Computed values

PBEsol gives Bi-site Ag (Ag<sub>Bi</sub>) (6-fold site) in pilsenite (Bi<sub>4</sub>Te<sub>3</sub>) (R-3m) (site fraction 1/16) a substitutional energy of 0.78 eV.
r²SCAN+SOC gives Ti-site La (La<sub>Ti</sub>) in rocksalt titanium nitride (site fraction 1/27) a substitutional energy of 4.59 eV.